Calculated properties

r2SCAN+rVV10 predicts that NiP2Se6 (C2) has a mean Bader basin volume (Ni) of 10.9 Å³, a mean Bader basin volume (P) of 14.8 Å³ and a mean Bader basin volume (Se) of 28.4 Å³.
DFT (r2SCAN) gives LaCo6Ge4 (P-6m2) a plasma frequency of 1.28 eV, a rms Fermi velocity of 1.38 ×10⁵ m/s, a resistivity times mean free path of 45.4 ×10⁻¹⁶ Ω m², a lowest plasma frequency of 1.19 eV, a highest plasma frequency of 1.45 eV and a resistivity times mean free path along best axis of 40.2 ×10⁻¹⁶ Ω m².